Calculated properties

AlH3* on Co(0001) by rev-vdW-DF2 (remark: some starts fell apart, so it may be short-lived) => ΔE_ZPE,ads 0.03 eV, total net Bader charge summed over the adsorbate atoms 0.30 e, adsorbate-induced work function change, one adsorbate per 0.85 nm² -0.68 eV, highest harmonic wavenumber of the adsorbate 1357 cm-1
bare α-quartz SiO2(0001), closed by siloxane bridges, band of the symmetric C-H stretch of CH2 bonded to C and N (the lower in wavenumber of 2 such; one mode per cell) at the reacting site after the step Hf(NEtMe)4 → Hf(NEtMe)3* + NEtMe*, cell covering 1.4 square nanometres by r²SCAN+rVV10 (remark: such values missed their lab check in r2SCAN+rVV10; the product may have lower forms) => harmonic frequency 2938 cm-1, ν_anh (Morse estimate) 2803 cm-1, ω_harm (D in place of H) 2139 cm-1
dissociation of SiH2I2* into SiHI2* and H* on Si-terminated hexagonal MoSi2(10-11) by harmonic transition-state theory on RPBE//rev-vdW-DF2 (remark: the saddle is mainly another motion than the bond's breaking; further bonds break past the saddle; the reactant is unbound in this method, so this means little) => 200 °C forward rate constant, log10(k/s⁻¹) 9.2, 300 °C forward rate constant, log10(k/s⁻¹) 9.7, 400 °C forward rate constant, log10(k/s⁻¹) 10.1
single gas-phase pair of neutral Rh and La atoms, lowest-energy state found, classical scattering from the repulsive branch, as a function of c.m. collision energy by scalar-relativistic Hartree-Fock (remark: not checked against measurements) => momentum-transfer cross section at 100 eV 5.08 Å², momentum-transfer cross section at 300 eV 3.45 Å², momentum-transfer cross section at 1000 eV 2.01 Å², momentum-transfer cross section at 3000 eV 1.09 Å²
amorphous In-Ga oxide (In:Ga = 1:1), H atom (neighbours Ga at 1.64 Å (which has 4 O), In at 1.80 Å (5 O); nearest O at 2.31 and 2.56 Å) at interstitial H (charge -1; as H on metal; nearest metals Ga at 1.6 Å, In at 1.8 Å, Ga at 3.3 Å, In at 3.3 Å and In at 3.5 Å) by LAK on r²SCAN geometries (remark: such values missed their lab check, which had only other elements; a learned potential made the glass; usually not the lowest form at this charge; includes a lasting rearrangement of the glass) => C_Q (e²qQ/h) of ²H 0.109 MHz, ηQ 0.09
dissociation step *CC(O)O → *CO2 + *C on the (211) facet of Ir by r²SCAN+rVV10//rev-vdW-DF2 (remark: the same calculation in rev-vdW-DF2 missed its lab check) => transition-state energy relative to the adsorbed reactant 1.13 eV
nitrogen substituting for oxygen in amorphous InGaZnO4, at an O site originally bonded to Ga at 1.93 Å, Zn at 1.95 Å, Ga at 1.97 Å by HSE06 hybrid DFT (remark: a learned potential made the glass; not checked against measurements, and a related check on crystals missed; the RPA puts such levels lower in energy; one site in one model; includes a lasting rearrangement of the glass) => E_CBM - E(-/+) 0.64 eV
clean (0001) facet of Ru, reaction [C2H2N3]H* + Ru(EtCp)2 → [C2H2N3]Ru(EtCp)* + EtCpH (Ru(EtCp)2 = bis(ethylcyclopentadienyl)ruthenium) at a full inhibitor layer of 1,2,4-triazole (bound by triazole → C2H3N3*; 3.8 per nm²), less one molecule per cell,, cell footprint 1.57 nm² by optB88-vdW//r²SCAN+rVV10 (remark: not checked against measurements; an unconfirmed saddle) => transition-state energy relative to the separated reactants 1.39 eV, energy barrier with respect to the adsorbed state 2.59 eV
clean TiN(100), reaction aniline → C6H6N* + H* (by C-H scission, with the H going to the surface's N), cell footprint 1.16 nm² by optB88-vdW//r²SCAN+rVV10 (remark: not checked against measurements) => reaction energy before product desorption, relative to the separated reactants 0.09 eV
clean Si(100)-p(2×2) with buckled dimers, C atom (in C2H6Pt; bonded to 3 H and Pt; one of 2 alike) of reacted Pt(MeCp)Me3 (split into C8H13Pt (on Si) and CH3 (on Si)), 0.85 nm⁻² coverage by PBEsol ΔSCF on r²SCAN+rVV10 geometries (remark: its lab check passed, but had no case like this; other products may be lower) => C 1s XPS binding energy referred to the vacuum level of the surface before adsorption and calibrated to a single measured peak 288.71 eV
solid Ga2(NEt2)2(tBu)2Cl2, molecular solid, P-1, 1 f.u. per primitive cell by r²SCAN+rVV10//rev-vdW-DF2 (remark: the same calculation in rev-vdW-DF2 missed its lab check on differences between like compounds; melting and decomposition are ignored; a very soft mode may overstate the entropy and pressure) => vapour pressure at 25 °C expressed as log₁₀(p/Pa) -7.0, vapour pressure at 150 °C expressed as log₁₀(p/Pa) 0.1, vapour pressure at 200 °C expressed as log₁₀(p/Pa) 1.9, vapour pressure at 250 °C expressed as log₁₀(p/Pa) 3.4, temperature giving 1 Torr saturation vapor pressure over the solid 479 K
ferroelectric o-phase (Pca21) Hf0.5Zr0.5O2 (001) layer between two grounded Ti-terminated TiN (111) contacts, 8 cation planes thick, ordered alloy, rock-salt TiN strained to fit the film, abrupt single-domain model, polarization counted from cubic fluorite, with 1/2 O removed for each outermost cation at its top interface, polarized toward the top interface by r²SCAN+rVV10 (remark: the same calculation in HSE06 missed its lab check; the film became distorted at an interface) => electron Schottky barrier height with polarization pointing away from the interface 0.85 eV, electron Schottky barrier height with polarization pointing toward the interface 0.64 eV, p-type Schottky barrier with polarisation pointing away from the interface 3.73 eV, hole injection barrier at the electrode to which the polarization points 3.95 eV
α-Al2O3, (C_{Al}–Va_{Al}) defect complex, charge -2, C3 symmetry, local vibrational mode: the highest of 2, 2-fold degenerate by r2SCAN meta-GGA => fractional contribution of the defect's carbon atom to the kinetic energy of the mode 0.74, fraction of the mode's kinetic energy on an O atom 1.29 Å from the defect's C (largest fraction among 3 such atoms) 0.08, mode kinetic energy fraction on O at 1.29 Å from the defect C atom (2nd highest value among 3 such neighbors) 0.08, mode kinetic energy fraction on O at 1.29 Å from the defect C atom (3rd highest value among 3 such neighbors) 0.08
3C-SiC, Rh_{C}, charge state +1 by r²SCAN + T-matrix (remark: not checked against measurements; the defect's scattering is probably a little low; a weak resonance can come from the cell's size) => ν_res for phonon scattering 3.1 THz
amorphous Si3N4 with surface densities of 4.3 NH2 and 4.3 NH per nm², reaction [C4H10O3Si]H* + RuO4 → [C4H10O3Si]ORuO2(OH)* at a full inhibitor layer of butyltrihydroxysilane (bound by Si(nBu)(OH)3 + NH2* → SiC4H11O3* + NH3; 3.4 per nm²), less one molecule per cell,, cell footprint 1.16 nm² by r²SCAN+rVV10 (remark: one patch of a glass that a learned potential made; the reference layer relaxed to a lower form; the slab has a lower form) => qB(reacting C, TS) from Bader charge analysis -0.07 e, qB(reacting H, TS) from Bader charge analysis 0.37 e
zinc-blende SiGe (space group F-43m), Tc on Si's site, an ordered alloy, net spin 1 μB at charge 0 and 0 μB at charge -1 by r2SCAN meta-GGA (remark: such barriers missed their lab check, and real ones can be far lower) => classical electron capture barrier at charge 0 from the configuration coordinate diagram 1.11 eV, Marcus-theory energy barrier to electron capture, initial charge 0 1.29 eV, nonradiative hole capture barrier in the Marcus approximation, charge state -1 before capture 0.15 eV
an isolated pair of neutral S and Sc atoms, lowest electronic state found, positive if the Sc end is positive by scalar-relativistic r²SCAN => dipole moment at R = 1.6 Å 2.72 D, dipole moment at R = 1.8 Å 3.69 D, dipole moment at R = 2 Å 4.63 D
formation of W(SiH3)(OH)F4 from WOF4 and SiH4 via gas-phase addition by transition-state theory with Eckart tunneling on ωB97M-V//ωB97X-D3(BJ) (remark: not checked against measurements; may be far slower at low pressure) => base-10 logarithm of the limiting high-pressure rate constant k∞ in cm³ molecule⁻¹ s⁻¹ at 100 °C -42.1, base-10 logarithm of the limiting high-pressure rate constant k∞ in cm³ molecule⁻¹ s⁻¹ at 200 °C -36.0, base-10 logarithm of the limiting high-pressure rate constant k∞ in cm³ molecule⁻¹ s⁻¹ at 300 °C -32.0, base-10 logarithm of the limiting high-pressure rate constant k∞ in cm³ molecule⁻¹ s⁻¹ at 400 °C -29.0
cubic C (space group Fd-3m), F_{C} by DD-RSH-CAM (remark: a further charge may be stable) => maximum stable charge state, q_max 1 e
t-HfO2 (space group P42/nmc) co-doped with 6.25% Al and 6.25% Sc on cation sites plus 3.12% compensating V_O per O site, fully relaxed Hf28Al2Sc2O62 supercell, one special quasi-random structure by r²SCAN+rVV10 (remark: this method missed its lab check; the tetragonal cell is distorted, and is tetragonal only on average) => direction-averaged clamped-strain static permittivity 26.8, minimum principal value of the static relative permittivity tensor at fixed strain 21.2, intermediate principal low-frequency dielectric constant at constant strain, ionic plus electronic 26.4, maximum principal static dielectric constant, strain-clamped 32.7
a shorted capacitor of polar (Pca21) Hf0.5Zr0.5O2 (111) between N-ended WN(0001) electrodes, 6 cation planes thick, ordered alloy, NiAs-type WN strained to fit the film, abrupt single-domain model, polarization counted from cubic fluorite by PBEsol on r²SCAN+rVV10 geometries (remark: the same calculation in r2SCAN+rVV10 missed its lab check; an electrode reconstructed; includes any change in the interface's bonding) => n-type SBH difference between polarization states (away from minus toward the electrode) -0.55 eV
amorphous Al2O3 capacitor with Mo(110) electrodes and 6.2 excess O atoms per nm², Al atom (bonded to 6 O at 1.87 to 2.09 Å; bonded to the added O; 3.3 Å into the amorphous Al2O3 from the electrode's outer plane) at interstitial O (3.5 Å into the amorphous Al2O3 from the electrode's outer plane) in a stack by PBEsol ΔSCF on r²SCAN geometries (remark: atoms' shifts narrowly missed their lab check; one small model of the interface; the stack has a lower, rebuilt form; includes a wider rearrangement of the stack; the frozen core made Al's shifts 12% off in test molecules) => ΔBE (Al 2p, same atom, with defect minus without) -0.26 eV, initial-state part of the defect-induced Al 2p BE shift (same atom, with vs. without the defect) -0.36 eV, final-state relaxation contribution to the Al 2p BE shift vs. the same atom with no defect 0.10 eV
amorphous In-Ga-Zn oxide (In:Ga:Zn = 1:2:1), In atom (bonded to 6 O; 3.68 Å from the defect) at interstitial H (charge -1; as H on metal; nearest metals Zn at 1.7 Å, Ga at 1.9 Å, Ga at 2.5 Å, Ga at 2.8 Å and Zn at 3.1 Å) by HSE06 on r²SCAN geometries (remark: such values missed their lab check, which had only other elements; a learned potential made the glass; usually not the lowest form at this charge; includes a lasting rearrangement of the glass) => ¹¹⁵In quadrupole coupling C_Q (eQV_zz/h) 185 MHz
Ti(0001) with 0.8 Cl per nm² on its terrace, etch step *Ti + *Cl → TiCl(g) (the Ti is an adatom, and takes Cl from the terrace), 1.19 nm² cell by r²SCAN+rVV10 (remark: not checked against measurements; r2SCAN+rVV10's magnetism here may be an artefact; the open-shell product is less sure) => ΔE to the separated products 4.54 eV, desorption energy (E_des) of the gas-phase product 4.50 eV